Simulation summary

Calculations on Ge2 Nb1 Sc2 Ti1 in P4̄m2, tetragonal with MACE-MPA-0 (machine-learned potential) yield a volume of 18.5 Å³ per atom.

With HSE06, we obtain for Cd4 Mg1 Se2 Te3 in R3m, rhombohedral (at 6 GPa) a volume of 29.0 Å³ per atom.